Computed values

[DFT (r2SCAN)] NiCdBi8 in C222: density of states N(E) averaged over approximately EF ± 0.2 eV = 0.513 states/eV per atom
[DFT (PBEsol)] Ba2TiVS6 in P-3m1, +0.75% biaxial strain in the (0001) plane (remark: doubtful): density of states N(E) averaged over approximately EF ± 0.2 eV = 0.339 states/eV per atom
[DFT (PBEsol)] SnTe2, sheet: density of states N(E) averaged over approximately EF ± 0.2 eV = 0.526 states/eV per atom
[DFT (r2SCAN)] ordered Co2Hf0.5Zr0.5Si2 in Cmmm, +3% uniaxial strain along [010]: density of states N(E) averaged over approximately EF ± 0.2 eV = 0.443 states/eV per atom
[DFT (PBEsol)] TiV2NbSi4 in Pmm2: density of states N(E) averaged over approximately EF ± 0.2 eV = 0.574 states/eV per atom
[LAK] Ti3CN2 in P-3m1, +1.5% biaxial strain in the (11-20) plane (remark: doubtful: the k-mesh, or the interpolation on it, may be too coarse): density of states N(E) averaged over approximately EF ± 0.2 eV = 0.385 states/eV per atom
[WC] Re2S3Se, sheet: density of states N(E) averaged over approximately EF ± 0.2 eV = 0.250 states/eV per atom
[DFT (LDA)] Hf2CoPt3Si4 in C222, on the lattice of Hf2CoNi3Si4 (remark: doubtful: the smearing may have much effect on the result): density of states N(E) averaged over approximately EF ± 0.2 eV = 0.549 states/eV per atom, largest local magnetic moment (spin contribution) = 0.000 μB
[DFT (PBEsol)] CoNi2Si6 in P-3m1, -1.2% uniaxial strain along [0001]: density of states N(E) averaged over approximately EF ± 0.2 eV = 0.173 states/eV per atom, uniaxial stress (tension positive) = -3.876 GPa
[DFT (r2SCAN)] Ta3As5 in Pmmm, at 12 GPa: density of states N(E) averaged over approximately EF ± 0.2 eV = 0.489 states/eV per atom
[DFT (PBEsol)] Ba2ZrNbO6 in P4/mmm, -1.6% biaxial strain in the (100) plane: density of states N(E) averaged over approximately EF ± 0.2 eV = 0.203 states/eV per atom, strain energy per atom = 9.225 meV atom⁻¹, avg. in-plane stress (+ = tension) = -6.511 GPa
[DFT (PBE)] Co2PF in R-3m, at 6 GPa: density of states N(E) averaged over approximately EF ± 0.2 eV = 0.688 states/eV per atom, average electron speed at the Fermi level = 2.703 10⁵ m/s